Computed values

BiSbTe3 in P2/m, Ar interstitial defect, an ordered alloy, with the pure elements as reservoirs
functional: rev-vdW-DF2 with HSE06 band edges
remark: an unsure finite-size correction; a lower state may be missing; not converged with the cell's size; not checked against measurements
formation energy with Fermi level in mid gap: 1.93 eV
most stable charge with Fermi level in mid gap: 0.00 e

MoO2I2* → MoO2I* + I* on Mo(110) precovered with 10.7 CO/nm², 1.12 nm² cell
functional: optB88-vdW//rev-vdW-DF2
remark: the same calculation in rev-vdW-DF2 missed its lab check on clean surfaces' barriers; the barrier may be too high, as the path starts above the reactants' lowest state; the saddle has no imaginary mode on a rigid slab; the layer rearranges into a higher form than its reference, and a lower one may exist
energy of the transition state relative to the gas-phase reactant: -0.14 eV
energy of the transition state less that on the clean surface, both relative to the gas: 5.71 eV

hydrogen at the coincidence-lattice interface between the (111) face of Cu and the (110) face of Mo, one solute atom per 1.11 nm², matched at 10:8 surface cells, rotated by 5.3°, Mo strained by 0.3% and -1.7%
functional: r2SCAN
remark: not checked against measurements; an idealized interface, with no sites tried inside the Mo
segregation energy from an interstitial site in bulk Cu (negative if bound) (most stable site): -0.42 eV

gas-phase ion-pair formation e⁻ + Ru(NMe2) → Ru⁻ + NMe2⁺ (rearranged) + e⁻
functional: r2SCAN-D4//ωB97X-D3(BJ)
remark: not checked against measurements; an atom's spin-orbit lowering may be too small
thermochemical threshold energy at 0 K: 7.45 eV

hexagonal lanthanum(III) oxide, Ge substituting for La, net spin 1 μB at charge 0 and 0 μB at charge -1, in a metastable form at charge -1
functional: HISS
remark: one charge is never the lowest (negative U); one vibration describes it poorly; such values missed their lab check
Huang Rhys factor (charge 0, from the geometry of charge -1): 47
effective phonon energy (charge 0, along the 0/-1 configuration coordinate): 37 meV
Huang Rhys factor (charge -1, from the geometry of charge 0): 76
effective phonon energy (charge -1, along the 0/-1 configuration coordinate): 23 meV

clean (111) surface of copper, band of the skeletal bend at N bonded to two C and two Cu (mixed with the rock of CH3 bonded to N; the higher in wavenumber of 2 such; one mode per cell) at the reacting site after the step SiMe3(NMe2) → SiMe3* + NMe2*, 0.9 nm² cell
functional: r2SCAN+rVV10
remark: such values missed their lab check in r2SCAN+rVV10; the product may have lower forms
harmonic wavenumber: 494 cm-1
harmonic wavenumber with D in place of H: 420 cm-1

gas-phase oxidative addition of CH3CH2I to Cu(acac) to give Cu(C2H5)(acac)I, acac: acetylacetonate
functional: transition-state theory with Eckart tunneling on ωB97M-V//ωB97X-D3(BJ)
remark: this method missed its lab check on rates; overstated, as the saddle lies below the reactants; may be far slower at low pressure; backside and radical paths weren't searched
log10 of the rate constant in cm³ molecule⁻¹ s⁻¹ (100 °C, high-pressure limit): -12.0
log10 of the rate constant in cm³ molecule⁻¹ s⁻¹ (200 °C, high-pressure limit): -12.6
log10 of the rate constant in cm³ molecule⁻¹ s⁻¹ (300 °C, high-pressure limit): -12.9
log10 of the rate constant in cm³ molecule⁻¹ s⁻¹ (400 °C, high-pressure limit): -13.2

ordered Hf0.5Zr0.5O2 in Pc, pair made of W substituting for Hf and Sc substituting for Hf, polar orthorhombic phase, Hf and Zr in alternate (001) planes, charge 0, spin 1/2, about C1 symmetry, nucleus: Sc with 7 O at 2.06 to 2.49 Å, part of the defect, 3.57 Å from the atom with the most spin
functional: HSE06
remark: not checked against measurements
quadrupole coupling eQVzz/h of ⁴⁵Sc: -15.4 MHz
field-gradient asymmetry η: 0.69

amorphous phase of In-Ga-Zn-O with 1:4:1 cation stoichiometry, In atom (bonded to 5 O; 2.84 Å from the defect) at interstitial H (charge -1; as H on metal; nearest metals In at 1.8 Å, Ga at 2.2 Å, Ga at 2.5 Å, Ga at 2.7 Å and In at 2.8 Å)
functional: LAK on r2SCAN geometries
remark: such values missed their lab check, which had only other elements; a learned potential made the glass; usually not the lowest form at this charge; includes a lasting rearrangement of the glass
quadrupole coupling C_Q of ¹¹⁵In: -187 MHz

monoclinic HfO2 in P21/c, La on Hf's site next to Zr on Hf's site, charge 0, spin 1/2, about C1 symmetry, nucleus: O with 2 Hf at 2.04 to 2.10 Å, 1 O at 2.09 Å and 1 La at 2.36 Å, with the most spin
functional: HSE06
principal ¹⁷O hyperfine value (smallest in size): 23.9 MHz
principal ¹⁷O hyperfine value (middle in size): 25.4 MHz
principal ¹⁷O hyperfine value (largest in size): -219 MHz
core-polarization part of the isotropic ¹⁷O hyperfine coupling: 69.7 MHz

monoclinic zirconium oxide in P21/c, S substituting for O, charge -1, spin 1/2, on the O site with 3 Zr at a mean 2.09 Å, about C1 symmetry, nucleus: O with 4 Zr at 2.14 to 2.23 Å, 2.17 Å from the atom with the most spin
functional: PBEsol on HSE06 geometries
isotropic ¹⁷O hyperfine coupling a: 1.87 MHz
axial ¹⁷O hyperfine coupling b (A∥ = a + 2b): -2.17 MHz
quadrupole coupling eQVzz/h of ¹⁷O: -0.79 MHz
net spin on the atom (in its Voronoi cell): 0.030 electrons

GaN (gallium mononitride), pair made of Fe substituting for Ga and B substituting for Ga, charge -1, spin 2, about C1 symmetry, nucleus: Ga with 4 N at 1.91 to 1.97 Å, 3.23 Å from the atom with the most spin, mean of 2 alike
functional: r2SCAN on HSE06 geometries
quadrupole coupling eQVzz/h of ⁶⁹Ga: -11.8 MHz
net spin on the atom (in its Voronoi cell): 0.007 electrons

c-boron monoarsenide, Cu substituting for B, net spin 2 μB at charge 0 and 1 μB at charge -1
functional: DD-r2SCAN
remark: the spin is unsure; such barriers missed their lab check, and real ones can be far lower
Marcus capture barrier (hole capture at charge -1): 0.37 eV

C in Fd-3m, Mg on C's site next to interstitial C, charge -2, C1 but nearly Cs symmetry, atom: the defect's C, with 4 C and 1 Mg as neighbours
functional: r2SCAN
remark: the defect has a further local mode, which wasn't calculated
on-site force constant (stiffest axis, with all other atoms held): 55.8 eV/Å²
on-site force constant (middle axis, with all other atoms held): 40.4 eV/Å²
on-site force constant (softest axis, with all other atoms held): 36.1 eV/Å²

RhSi (rhodium monosilicide) in Pnma, diffusion of interstitial Cl, at rest Cl takes a site of Si and pushes that atom out, at the highest saddle for diffusion along [010], Cl next to 3 Si and 2 Rh, host Si displaced off the lattice sites
functional: r2SCAN
shortest Cl-Si distance: 2.15 Å
shortest Cl-Rh distance: 2.29 Å
distance of Cl from the nearest ideal Si site (a vacated one): 1.36 Å
length of Cl's hop: 2.25 Å

reaction Rh(EtCp)(chd)* → Rh(cyclo[CH2CHCHCHCHCH])(EtCp)* + H* on Rh(111) precovered with 7.6 O per nm², 1.57 nm² cell, chd: 1,3-cyclohexadiene
functional: RPBE//rev-vdW-DF2
remark: the layer rearranges into a lower form than its reference; includes a transfer of charge that depends on the cell, and is probably overstated; the layer has a lower arrangement that the search missed; counts from the reactant's rearranged layer; the top may be too high, as its layer is in a higher form than the reactant's; the search may have missed a lower arrangement of the layer
activation barrier from the adsorbed reactant: 0.53 eV

initially bare β-Si3N4(10-10), then modified (added HF: 0.8 per nm²), recoil ejection of H from the surface, kick along the outward normal to the H atom, which has 1 H-N bond to the surface and lies 1.33 Å below the highest atom, 1.32 nm² cell at 0 K
functional: r2SCAN+rVV10 on r2SCAN geometries
remark: not checked against measurements
frozen-atom removal energy (to take neutral H far away with every atom frozen): 4.26 eV

reaction Hf(NH3)(Cp)* → Hf(NH3)* + (Cp)* on Hf/N-terminated HfN(100)
functional: harmonic transition-state theory on optB88-vdW//rev-vdW-DF2
remark: the same calculation in rev-vdW-DF2 missed its lab check on barriers; only an estimate, as no saddle converged
log10 of the forward rate constant in s⁻¹ (200 °C): -5.1
log10 of the forward rate constant in s⁻¹ (300 °C): -1.9
log10 of the forward rate constant in s⁻¹ (400 °C): 0.4
log10 of the backward rate constant in s⁻¹ (300 °C, per site at unit coverages): 2.9

attack of aqueous HF on SiH(SiH3)(OH)–H (molecular model of Si) with Si–H bond rupture, 3 further explicit waters, etchant at 1 mol/L, associative path
functional: ωB97M-V/SMD//B3LYP-D4
remark: this method missed its lab check; the change with temperature is unreliable
Gibbs energy barrier at 80 °C (largest rise from the reactants or any minimum reached first): 73.2 kJ/mol
log10 of the Eyring rate per bond in s⁻¹ (80 °C, 1 mol/L of etchant): 2.0

aluminum cluster (n = 3) on a monolayer MoSe2 support, lowest flat-lying form
functional: r2SCAN+rVV10
shortest Al-Al distance within the cluster: 2.64 Å
shortest distance to a surface Se atom: 2.55 Å
net Bader charge on the cluster: 1.07 e
net Hirshfeld spin moment on the cluster: 0.5 μB
adhesion energy against the free cluster frozen in this shape (positive if bound): 1.47 eV

low-density a-InGaZnO4 (ρ = 5.53 g/cm³), O atom (of a hydroxyl; neighbours In at 2.09 Å (which has 5 O), In at 2.18 Å (5 O); H at 0.968 Å; 0.97 Å from the defect) at interstitial H (charge +1; as a hydroxyl; nearest metals In at 2.5 Å, In at 2.6 Å, Ga at 2.9 Å, In at 3.2 Å and In at 3.5 Å)
functional: r2SCAN with half a core hole
remark: such values missed their lab check; a learned potential made the glass
shift of the onset of the O K-edge absorption (relative to the same atom without the defect): 2.93 eV
shift of the centroid of the O K-edge absorption (relative to the same atom without the defect): 1.73 eV

monoclinic gallia, pair made of a missing O atom and Ca substituting for Ga, charge +2, spin 1/2, on the Ga site with 4 O at a mean 1.84 Å and the O site with 3 Ga at a mean 1.91 Å, about C1 symmetry, nucleus: Ga with 4 O at 1.81 to 1.90 Å, 1.9 Å from the atom with the most spin
functional: HSE06
quadrupole coupling eQVzz/h of ⁶⁹Ga: 31.3 MHz
field-gradient asymmetry η: 0.38
net spin on the atom (in its Voronoi cell): -0.007 electrons
net s spin on the atom (in its PAW sphere): -0.004 electrons
net p spin on the atom (in its PAW sphere): -0.010 electrons
net d spin on the atom (in its PAW sphere): 0.004 electrons

amorphous phase of In-Ga-Zn-O with 1:3:6 cation stoichiometry, metal atom (of those within 4 Å) whose 1s level changes most at an O vacancy (charge +2)
functional: r2SCAN ΔSCF
remark: not checked against measurements; a learned potential made the glass; most sites include a lasting rearrangement of the glass
scatter (1σ) of the core-level Ga 2p binding-energy shift (over 7 sites where that is Ga): 0.40 eV
scatter (1σ) of the core-level In 3d binding-energy shift (over 6 sites where that is In): 0.25 eV

hydroxylated α-cristobalite SiO2(101) (single silanols, 4.9 OH/nm²), band of the O-H stretch of weakly hydrogen-bonded OH bonded to Si (the lower in wavenumber of 2 such; 2 modes per cell) at the reacting site before the step Mo(CO)6 → Mo(CO)5* + CO, 1.6 nm² cell
functional: r2SCAN+rVV10
remark: such values missed their lab check in r2SCAN+rVV10
harmonic wavenumber (intensity-weighted mean): 3697 cm-1
harmonic wavenumber with D in place of H: 2693 cm-1

the gas-phase protolysis SiBr2I2 + HI → SiBrI3 + HBr
functional: transition-state theory with Eckart tunneling on PW6B95-D3(BJ)//ωB97X-D3(BJ)
remark: the same calculation in ωB97M-V missed its lab check on rates
log10 of the rate constant in cm³ molecule⁻¹ s⁻¹ (100 °C, high-pressure limit): -35.9
log10 of the rate constant in cm³ molecule⁻¹ s⁻¹ (200 °C, high-pressure limit): -31.2
log10 of the rate constant in cm³ molecule⁻¹ s⁻¹ (300 °C, high-pressure limit): -28.1
log10 of the rate constant in cm³ molecule⁻¹ s⁻¹ (400 °C, high-pressure limit): -25.8

amorphous ZrO2 on amorphous SiO2, Si atom (bonded to 3 O at 1.63 to 1.68 Å and 1 Si at 2.58 Å; 1.4 Å from the defect's centre; 2.0 Å into the amorphous SiO2 from the interface) at an O vacancy (charge 0; 3.1 Å into the amorphous SiO2 from the interface) in a stack
functional: HSE06 ΔSCF
remark: atoms' shifts narrowly missed their lab check; one small model of the interface; the frozen core made Si's shifts 12% too large in test molecules
core-level Si 2p binding-energy shift (relative to the mean line inside the amorphous SiO2 without the defect): -0.43 eV

monoclinic P21/c HfO2 with 12.5% cation-site Y doping and 3.12% of O sites vacant for charge compensation, clamped to the polar phase's (111) plane at +2% biaxial strain, in its own lowest orientation, one quasi-random Hf28Y4O62 cell
functional: r2SCAN
remark: not checked against measurements
energy relative to the polar Pca21 film: 6.2 meV per formula unit

bare In0.5Ga0.5As(110) slab, etch step *Ga + *AsH2 + HBr(g) → *Ga-Br + AsH3(g) (HBr turning AsH2 into AsH3, with its Br going to Ga; once the site has reacted with 2 HBr), 1.46 nm² cell
functional: RPBE//r2SCAN+rVV10
remark: not checked against measurements; the alloy is an ordered stand-in
reaction energy (from the separated reactants to the separated products): -0.36 eV
reaction energy (from the separated reactants to the adsorbed products, before desorption): 0.32 eV

vapor-phase ligand metathesis of SiHCl3 with BBr3 giving SiBrCl3 and BHBr2
functional: transition-state theory with Eckart tunneling on ωB97M-V//ωB97X-D3(BJ)
remark: not checked against measurements
log10 of the rate constant in cm³ molecule⁻¹ s⁻¹ (100 °C, high-pressure limit): -30.2
log10 of the rate constant in cm³ molecule⁻¹ s⁻¹ (200 °C, high-pressure limit): -27.0
log10 of the rate constant in cm³ molecule⁻¹ s⁻¹ (300 °C, high-pressure limit): -24.9
log10 of the rate constant in cm³ molecule⁻¹ s⁻¹ (400 °C, high-pressure limit): -23.4

Pt2Si (diplatinum silicide) in I4/mmm, isolated 0.81 nm thick (112) slab, 4 atomic layers
functional: PBEsol on rescaled r2SCAN geometries
remark: not checked against measurements
excess energy over the bulk crystal (0 K): 0.393 eV/atom
excess energy per nominal surface area (0 K): 1.67 J/m²

Nb adatom at a close-packed step edge on Nb(110)
functional: PBEsol
energy at the step's foot relative to the terrace: -1.367 eV

AlN (aluminium nitride), pair made of interstitial N and Y substituting for Al, charge +2, spin 1/2, about C1 symmetry, nucleus: Al with 4 N at 1.82 to 1.96 Å, 2.79 Å from the atom with the most spin
functional: DD-PBE0 on HSE06 geometries
quadrupole coupling eQVzz/h of ²⁷Al: 19.6 MHz
net spin on the atom (in its Voronoi cell): 0.028 electrons